DFT results

formula & symmetry & system & theory & remark & surface energy per unit area [J/m2] \\
\hline
Sc3Ag2Ga4 & C2/m & (001) surface, 14.5 Å film & PBEsol & - & 1.21 \\
trigonal ZrNb3Al2C2 & No. 156 & (11-20)-oriented surface, 7.8 Å thick & PBEsol & - & 2.67 \\
trigonal K2MgCoH6 & No. 164 & (11-20)-oriented surface, 8.6 Å thick & PET-OMat-S (machine-learned potential) & - & 0.16 \\
tetragonal Ti2Co & No. 140 & (100)-oriented surface, 5.8 Å thick & r2SCAN & - & 2.41 \\
Cd2HgO3 & R-3m & (11-20) surface, 3.4 Å film & PBEsol & - & 0.52 \\
Ru & R-3m & (0001) surface, 17.1 Å film & HSE06 & doubtful: it includes the strain energy of another functional's geometry & 2.80 \\
tetragonal Mg3PtPd2 & No. 123 & (101)-oriented surface, 11.5 Å thick & vdW-DF-cx & doubtful: it includes the strain energy of another functional's geometry & 1.81 \\
tetragonal Y4CS3 & No. 139 & (100)-oriented surface, 13.4 Å thick & PET-OMat-S (machine-learned potential) & - & 0.53 \\
monoclinic CsZnI3 & No. 12 & (110)-oriented surface, 8.2 Å thick & HSEsol & doubtful: it includes the strain energy of another functional's geometry & 0.07 \\
MgZn2SSe2 & I-4m2 & (100) surface, 4.0 Å film & r²SCAN+SOC & doubtful: it includes the strain energy of another functional's geometry & 0.40 \\
tetragonal Ca2Au2Zn & No. 127 & (100)-oriented surface, 3.7 Å thick & PBEsol+D3 & doubtful: it includes the strain energy of another functional's geometry & 1.25 \\
orthorhombic Nb6Mo5Rh & No. 71 & (001)-oriented surface, 20.3 Å thick & HSE12 & doubtful: it includes the strain energy of another functional's geometry & 3.23 \\
Co2AgSn4 & R-3m & (10-11) surface, 10.7 Å film & r²SCAN+rVV10 & doubtful: it includes the strain energy of another functional's geometry & 1.18 \\
Sc4AgZn & P4/mmm & (110) surface, 6.9 Å film & LDA & doubtful: it includes the strain energy of another functional's geometry & 1.24 \\
RbHgBiBr6 & P312 & (11-20) surface, 3.7 Å film & r2SCAN & - & 0.14 \\
monoclinic Nb4Au & No. 12 & (100)-oriented surface, 13.4 Å thick & HSEsol & doubtful: it includes the strain energy of another functional's geometry & 3.66 \\
orthorhombic Ti2Pt3 & No. 63 & (001)-oriented surface, 9.2 Å thick & r²SCAN+SOC & doubtful: it includes the strain energy of another functional's geometry & 1.67 \\
trigonal VMo2CrN4 & No. 156 & (11-20)-oriented surface, 5.5 Å thick & HSE06 & doubtful: it includes the strain energy of another functional's geometry & 2.85 \\
Pd5Sn & Cmmm & (010) surface, 11.4 Å film & HSE06 & doubtful: it includes the strain energy of another functional's geometry & 1.46 \\
tetragonal YScAs & No. 129 & (101)-oriented surface, 14.4 Å thick & GAM & doubtful: it includes the strain energy of another functional's geometry & 1.57 \\
rhombohedral Fe2CoNi2 & No. 166 & (10-11)-oriented surface, 4.3 Å thick & PET-OMat-S (machine-learned potential) & - & 2.37 \\
rhombohedral Mg2CdZnTe4 & No. 160 & (11-20)-oriented surface, 4.5 Å thick & r²SCAN+SOC & doubtful: it includes the strain energy of another functional's geometry & 0.27 \\
Y3PdZn2 & P4/mmm & (110) surface, 5.0 Å film & HSE06 & doubtful: it includes the strain energy of another functional's geometry & 1.15 \\
orthorhombic BaNiGe & No. 64 & (001)-oriented surface, 3.9 Å thick & MACE-MPA-0 (machine-learned potential) & - & 0.84 \\